Simulation summary

With VASP (PBE), we obtain for a dilute solid solution of magnesium in aluminum held at 230 °C and +0.4 GPa (remark: positive pressure is hydrostatic tension) an activation energy for vacancy–solute exchange of 0.423 eV, an impurity relaxation volume of 5.06 Å³, an attempt frequency (ν*) of 5.24 THz and a log₁₀ solute diffusivity (cm²/s) of -13.37.